aqueous conversion of [ReOF5(H2O)] (pentagonal bipyramidal, singlet) to [ReOF5] (octahedral, singlet), balanced by liquid water / LC-ωPBE-D3(BJ)/SMD//B3LYP-D4 with no outer waters (remark: not checked against measurements) / standard Gibbs energy difference (products − reactants) at 25 °C: -13.4 kJ/mol
aqueous conversion of [AsCl2(OH)2]⁻ (seesaw, singlet) to [AsOCl2]⁻ (trigonal pyramidal, singlet), balanced by liquid water / LC-ωPBE-D3(BJ)/SMD//B3LYP-D4 with no outer waters (remark: not checked against measurements) / standard Gibbs energy difference (products − reactants) at 25 °C: 16.8 kJ/mol
aqueous conversion of [Ti(C3H2O4)(OH)3(H2O)]⁻ (distorted octahedral, singlet, ligand bound by 2 carboxyl O) to [TiO(C3H2O4)(OH)(H2O)]⁻ (square pyramidal, singlet, ligand bound by 2 carboxyl O), balanced by liquid water; ligand, in any protonation state: malonate / LC-ωPBE-D3(BJ)/SMD//B3LYP-D4 with no outer waters (remark: not checked against measurements) / standard Gibbs energy difference (products − reactants) at 25 °C: -5.5 kJ/mol
aqueous conversion of [TaCl2(OH)4]⁻ (octahedral, singlet) to [TaOCl2(OH)2(H2O)]⁻ (octahedral, singlet), balanced by liquid water / ωB97M-V/SMD//B3LYP-D4 with no outer waters (remark: not checked against measurements) / standard Gibbs energy difference (products − reactants) at 25 °C: 7.3 kJ/mol
aqueous conversion of [CeCl2(H2O)7]⁺ (capped square antiprismatic, doublet) to [CeCl2(H2O)6]⁺ (square antiprismatic, doublet), balanced by liquid water / LC-ωPBE-D3(BJ)/SMD//B3LYP-D4 with no outer waters (remark: not checked against measurements) / standard Gibbs energy difference (products − reactants) at 25 °C: -4.3 kJ/mol
the aqueous conversion of [Cu(C2H7NO)(H2O)2]⁺ (T-shaped, singlet, ligand bound by 1 amine N, protonated at alcohol O) to [Cu(C2H7NO)(H2O)]⁺ (T-shaped, singlet, ligand bound by 1 alcohol OH and 1 amine N, protonated at coordinated alcohol O), balanced by liquid water; ligand, in any protonation state: ethanolamine / PBE0-D3(BJ)/SMD//B3LYP-D4 with no outer waters (remark: not checked against measurements) / standard Gibbs energy difference (products − reactants) at 25 °C: -9.9 kJ/mol
aqueous conversion of [Ta(C2H4O2)(OH)3(H2O)] (distorted octahedral, singlet, ligand bound by 2 alcohol O) to [Ta(C2H5O2)(OH)4] (octahedral, singlet, ligand bound by 1 alcohol O and 1 alcohol OH, protonated at coordinated alcohol O), balanced by liquid water; ligand, in any protonation state: ethylene glycol / ωB97M-V/SMD//B3LYP-D4 with no outer waters (remark: not checked against measurements) / standard Gibbs energy difference (products − reactants) at 25 °C: 6.4 kJ/mol
the aqueous conversion of [Y(NH3)(OH)(H2O)6]²⁺ (dodecahedral, singlet) to [Y(NH3)(OH)(H2O)5]²⁺ (capped octahedral, singlet), balanced by liquid water / ωB97M-V/SMD//B3LYP-D4 with no outer waters (remark: not checked against measurements) / standard Gibbs energy difference (products − reactants) at 25 °C: -0.2 kJ/mol
aqueous conversion of [Zr(NH2O)(OH)3(H2O)2] (distorted pentagonal bipyramidal, singlet, ligand bound by 1 O on N and 1 amine N) to [Zr(NH2OH)(OH)4] (trigonal bipyramidal, singlet, ligand bound by 1 O on N, protonated at amine N), balanced by liquid water; ligand, in any protonation state: hydroxylamine / PBE0-D3(BJ)/SMD//B3LYP-D4 with no outer waters (remark: not checked against measurements) / standard Gibbs energy difference (products − reactants) at 25 °C: -4.4 kJ/mol
the aqueous conversion of [Hf(C2H5O2)(OH)3(H2O)] (distorted octahedral, singlet, ligand bound by 1 alcohol O and 1 alcohol OH, protonated at coordinated alcohol O) to [Hf(C2H5O2)(OH)3(H2O)2] (octahedral, singlet, ligand bound by 1 alcohol O, protonated at alcohol O), balanced by liquid water; ligand, in any protonation state: ethylene glycol / r2SCAN-D4/SMD//B3LYP-D4 with no outer waters (remark: not checked against measurements) / standard Gibbs energy difference (products − reactants) at 25 °C: 4.4 kJ/mol
aqueous conversion of [CdF(H2O)5]⁺ (octahedral, singlet) to [CdF(H2O)6]⁺ (pentagonal bipyramidal, singlet), balanced by liquid water / PBE0-D3(BJ)/SMD//B3LYP-D4 with no outer waters (remark: not checked against measurements) / standard Gibbs energy difference (products − reactants) at 25 °C: 22.9 kJ/mol
the aqueous conversion of [Zn(C5H7O2)(OH)(H2O)3] (octahedral, singlet, ligand bound by 2 carbonyl O) to [Zn(C5H7O2)(OH)(H2O)2] (trigonal bipyramidal, singlet, ligand bound by 2 carbonyl O), balanced by liquid water; ligand, in any protonation state: acetylacetonate / PBE0-D3(BJ)/SMD//B3LYP-D4 with no outer waters (remark: not checked against measurements) / standard Gibbs energy difference (products − reactants) at 25 °C: -8.7 kJ/mol
aqueous conversion of [Sb(NO3)(OH)2(H2O)2] (distorted square pyramidal, singlet, ligand bound by 1 O) to [Sb(NO3)(OH)2] (trigonal pyramidal, singlet, ligand bound by 1 O), balanced by liquid water; ligand, in any protonation state: nitrate / ωB97M-V/SMD//B3LYP-D4 with no outer waters (remark: not checked against measurements) / standard Gibbs energy difference (products − reactants) at 25 °C: -17.4 kJ/mol
aqueous conversion of [FeF3(H2O)2]⁻ (trigonal bipyramidal, quintet) to [FeF3(H2O)3]⁻ (octahedral, quintet), balanced by liquid water / PBE0-D3(BJ)/SMD//B3LYP-D4 with no outer waters (remark: not checked against measurements) / standard Gibbs energy difference (products − reactants) at 25 °C: 21.7 kJ/mol
the aqueous conversion of [Hf(C2H3O2)(OH)4(H2O)]⁻ (octahedral, singlet, ligand bound by 1 carboxyl O) to [Hf(C2H3O2)(OH)4]⁻ (octahedral, singlet, ligand bound by 2 carboxyl O), balanced by liquid water; ligand, in any protonation state: acetate / ωB97M-V/SMD//B3LYP-D4 with 12 explicit outer waters and a learned potential's vibrations (remark: not checked against measurements; unsure by about 10 kJ/mol) / standard Gibbs energy difference (products − reactants) at 25 °C: 17.0 kJ/mol
aqueous conversion of [Bi(C2O4)(H2O)6]⁺ (square antiprismatic, singlet, ligand bound by 2 carboxyl O) to [Bi(C2O4)(H2O)5]⁺ (pentagonal bipyramidal, singlet, ligand bound by 2 carboxyl O), balanced by liquid water; ligand, in any protonation state: oxalate / LC-ωPBE-D3(BJ)/SMD//B3LYP-D4 with no outer waters (remark: not checked against measurements) / standard Gibbs energy difference (products − reactants) at 25 °C: -7.6 kJ/mol